At the r²SCAN level, a neutral Pt-site vacancy (VPt) (next to 1 Mn and 11 Pt) in tetragonal MnPt₈ (space group I4/mmm) (27-atom host supercell) (remark: doubtful) shows a net spin magnetization integrated over the cell of 14.08 μB.
According to PBEsol, the (010) face of orthorhombic Ru₃GaAl₂ (space group Cmmm) (film thickness 12.6 Å) has an E_surf of 2.59 J/m^2.
At the HSE06 level, orthorhombic BaSnZnSb₂ (space group Cmc2₁) shows a calculated band-gap energy of 0.00 eV.
According to HSE06, the (110) face of B2 ScZn (film thickness 7.0 Å) has an electron work function of 4.02 eV.
At the r²SCAN level, monoclinic Sr₃Cd₂P₄ (space group C2/m) shows an a of 16.07 Å, a lattice parameter b of 4.366 Å and a unit-cell edge length c of 6.902 Å.
At the AM05 level, Pt substituting for Si in Ni3Si (space group Pm-3m) (1 in 8) (remark: doubtful: it includes the strain energy of another functional's geometry) shows a substitution energy of 2.81 eV.
At the HSE06 level, a W atom occupying a Sr lattice site (WSr) (site 1 of 2) in trigonal LiSr₃Ru₂O₉ (space group P3̄) (1/9 substitution) (remark: doubtful: it includes the strain energy of another functional's geometry) shows a substitution energy of 2.66 eV.
At the HSE06 level, a neutral As vacancy (site 1 of 2) in Ga6P3As2Sb (space group Cm) (36-atom cell, from the pure elements) (remark: doubtful: it includes the strain energy of another functional's geometry) shows a defect formation energy of 3.25 eV.
According to SOGGA, the (010) face of orthorhombic NbW (space group Amm2) (film thickness 9.6 Å) has an electron work function of 4.06 eV.
According to HSE06, tetragonal Ti₂PtSi₂ (space group P4/mbm) has an electronic DOS in a window of about ±0.2 eV centered on the Fermi energy of 0.402 states/eV per atom.
According to HSEsol, a (010) film of Ga3Al2NP4 (about 8 Å thick (on the ordered crystal's own axes)) has a calculated band-gap energy of 2.19 eV.
According to HSE06+D3, a nanosheet of rhombohedral indium monosulfide (space group R3̄m) (3-layer slab) has an average electron effective mass of 0.22 mₑ.
At the PET-OMat-S (machine-learned potential) level, Bi substituting for Sb in LaNiSb (space group P63/mmc) (1 in 8) shows a substitution energy of 0.82 eV.
At the PBEsol level, ErTl (space group Pm-3m) shows an electronic DOS in a window of about ±0.4 eV centered on the Fermi energy of 2.842 states/eV per atom, a spin polarisation of the electronic states near the Fermi level of -80.63 % and a largest local spin magnetic moment μ_spin of 2.419 μB.
At the r²SCAN level, triclinic ZrTi₂Nb₃Ni₉ (space group P1) shows an electronic DOS in a window of about ±0.4 eV centered on the Fermi energy of 0.874 states/eV per atom and an energy of mixing ΔE_mix (reference states: Ti₂Nb₄Ni₉ and Zr₄Ti₂Ni₉, both in space group Cm) of 4.836 meV atom⁻¹.
At the r²SCAN level, the (111) surface of Pd2P (space group Fm-3m) (19.6 Å film) shows an electron work function of 4.36 eV.
At the PBEsol level, a neutral Pt antisite on the Al site (PtAl) (11-fold site) in trigonal Pt₂Al₃ (space group P3̄m1) (45-atom host supercell) shows an electronic DOS in a window of about ±0.4 eV centered on the Fermi energy of 0.241 states/eV per atom.
According to BEEF-vdW, tetragonal Y₈Ir₆CuAu (space group I4/mmm) has a formation energy per atom of -0.79 eV/atom.
At the MACE-MPA-0 (machine-learned potential) level, an Au atom occupying a Hg lattice site (AuHg) in tetragonal silver tetraiodomercurate (space group P4̄2m) (1/4 substitution) shows a substitution energy of 0.95 eV.
According to HSE06, spinel NiRh₂S₄ has an electronic DOS in a window of about ±0.4 eV centered on the Fermi energy of 0.434 states/eV per atom.
At the DD-RSH-CAM level, a neutral O vacancy in BaMnWO6 (space group P312) (27-atom cell) shows a calculated largest Eg near the Fermi energy of 4.812 eV, a calculated occupied-unoccupied gap of 4.812 eV, a net spin magnetization integrated over the cell of 11 μB and a largest local spin magnetic moment μ_spin of 3.862 μB.
At the optB88-vdW level, SrAg2GeSi (space group I4mm) shows an electronic DOS in a window of about ±0.4 eV centered on the Fermi energy of 0.310 states/eV per atom.
At the r²SCAN level, monoclinic Y₄CNSe₂ (space group P2/m) shows an electronic DOS in a window of about ±0.4 eV centered on the Fermi energy of 0.247 states/eV per atom.
At the r²SCAN level, In3Al2GaP6 (space group Cm) shows an atomic volume of 23.0 Å³/atom.